We ran HSE06 on a V_O carrying 2 extra F atoms near the Si4O5N2/Si(001) heterointerface (in the amorphous Si4O5N2, 1.5 Å away from interface 1) (remark: one site in one model; not checked against measurements) and found that its binding energy (positive if bound) relative to 2 separate atoms of interstitial F 4.7 Å into the amorphous Si4O5N2 (Fermi level at the VBM of Si) is 4.04 eV, its binding energy (positive if bound) relative to 2 separate atoms of interstitial F 4.7 Å into the amorphous Si4O5N2 (Fermi level at mid-gap of Si) is 2.91 eV and its binding energy (positive if bound) relative to 2 separate atoms of interstitial F 4.7 Å into the amorphous Si4O5N2 (Fermi level at the CBM of Si) is 1.79 eV.